First-principles data

Ti2Ir in Fd-3m, +2.4% biaxial strain in the (111) plane, other dimensions held by PET-OMAD-S (machine-learned potential) => energy relative to the unstrained structure 20.60 meV per atom, average in-plane stress (tensile positive) 8.152 GPa
hexagonal zinc telluride in P63mc, no. 186, ε_biax = +3% in the (11-20) plane, all other strains zero by AM05 => orientationally averaged effective hole mass (harmonic average) 0.186 m0; vs measured: unstrained ZnTe (phase not stated): hole mass 0.6 m_e (directional geometric average mass)
SrMg2InGe in I4mm, no. 107 by r2SCAN meta-GGA => E_f -0.47 eV per atom
ZrCuAl in Imma, no. 74 by HSE06 hybrid DFT => density of states N(E) averaged over approximately EF ± 0.2 eV 0.402 states/eV per atom, electron spin polarization in an energy window around EF -2.41 %, largest atomic spin magnetic moment 0.787 μB